CdPt5Sb (space group #123) was studied in PET-OMat-S (machine-learned potential), where its formation energy per atom equals -0.25 eV atom⁻¹.